DFT results

Crystal; Symmetry; Method; V/N [Å3/atom]
Hg3STeSe; Cc, no. 9; DFT-LDA; 29